Simulation summary

With r²SCAN, we obtain for the (100) tetragonal FeRhAl₂ surface (I4/mmm) a work function of 4.83 eV.
Calculations on the (121) tetragonal TiAg₄ surface (I4/m) with r²SCAN yield a work function of 4.37 eV.